{"formula": "Sc6Ga2N", "sg": "Fm-3m, #225", "xc": "HSEsol", "calculated band gap [eV]": 0.0}
{"formula": "ScTiPd2", "sg": "P4/mmm, #123", "xc": "SOGGA", "calculated band gap [eV]": 0.0}
{"formula": "ordered Tl2S0.5Se0.5", "sg": "C2/m, #12", "case": "(010) face, 4.4 Å film", "xc": "HSE06", "calculated band gap [eV]": 1.7}
{"formula": "Ti2Ag5", "sg": "I4/mmm, #139", "case": "(110) face, 10.2 Å film", "xc": "HSE06", "calculated band gap [eV]": 0.0}
{"formula": "Ta2MoGe2Si4", "sg": "C2", "case": "(001) surface, 13.2 Å film", "xc": "HISS+SOC", "calculated band gap [eV]": 0.0}
{"formula": "TaCrGaC", "sg": "P-3m1, #164", "xc": "HSE06", "calculated band gap [eV]": 0.0}
{"formula": "CaMg5Sn6", "case": "thin (010)-oriented layer, about 14 Å thick ({110} on the underlying tetragonal axes), with Ag for the outermost Mg", "xc": "HSE06", "calculated band gap [eV]": 0.0}
{"formula": "Mg2HfO4", "sg": "C2/m, #12", "case": "(100) face, 10.6 Å film", "xc": "HISS+SOC", "calculated band gap [eV]": 6.5}
{"formula": "NbV2Ga2", "case": "thin (001)-oriented layer, about 10 Å thick ({110} on the underlying tetragonal axes)", "xc": "HSE12s", "calculated band gap [eV]": 0.0}
{"formula": "Cs2KHSe2O8", "sg": "C2/m, #12", "xc": "HSE06", "calculated band gap [eV]": 6.1}
{"formula": "Pt2CuZn", "sg": "R-3m, #166", "case": "(11-20) face, 5.5 Å film", "xc": "HSE06", "calculated band gap [eV]": 0.0}
{"formula": "Cd2ZnS3", "sg": "Cc, #9", "xc": "TM", "calculated band gap [eV]": 1.4}
{"formula": "Hf2RuSi2", "sg": "C2/m", "case": "(010) surface, 8.0 Å film", "xc": "HSE06", "calculated band gap [eV]": 0.0}
{"formula": "Pd3PtZn2", "sg": "P4/mmm, #123", "xc": "HSE06", "calculated band gap [eV]": 0.0}
{"formula": "RuAs3", "sg": "P-1, #2", "case": "(001) face, 3.9 Å film", "xc": "HSE06", "calculated band gap [eV]": 0.0}
{"formula": "Ra2Sn", "sg": "Fm-3m, #225", "xc": "r2SCAN", "calculated band gap [eV]": 0.2}
{"formula": "La3Ni3Ge2", "sg": "Cmcm, #63", "case": "(001) face, 7.9 Å film", "xc": "HSE06", "calculated band gap [eV]": 0.0}
{"formula": "NiNbP2", "sg": "P63/mmc, #194", "case": "(10-10) face, 11.6 Å film", "xc": "vdW-DF2", "calculated band gap [eV]": 0.0}
{"formula": "Cr3Pt2Au3", "sg": "Cmmm, #65", "xc": "r2SCAN", "remark": "not the ground state", "calculated band gap [eV]": 0.0}
{"formula": "ordered Cs0.5Rb1.5GeCl3Br", "sg": "Amm2, #38", "xc": "N12-SX", "calculated band gap [eV]": 2.4}
{"formula": "In2AlAs3", "sg": "P63mc, #186", "case": "(10-10) face, 7.3 Å film", "xc": "PBEsol", "calculated band gap [eV]": 1.0}
{"formula": "LaPtGe3", "sg": "I4mm, #107", "case": "(100) face, 6.7 Å film", "xc": "HISS", "calculated band gap [eV]": 0.0}
{"formula": "TiNbCAs", "sg": "P-3m1", "xc": "HSE06", "calculated band gap [eV]": 0.0}
{"formula": "FePd5", "sg": "Cmmm, #65", "case": "(010) face, 17.2 Å film", "xc": "r2SCAN", "calculated band gap [eV]": 0.0}